| formula | functional | remark | static k value |
|---|---|---|---|
| amorphous Sn52Ga28In20 oxide | DFT-r2SCAN | a learned potential made the glass | 14.5 |
| Si–Zn–Ge–O glass (19.9 at.% Si, 10.7 at.% Zn, 6.3 at.% Ge and 63.1 at.% O) | DFT-r2SCAN | a learned potential made the glass | 5.63 |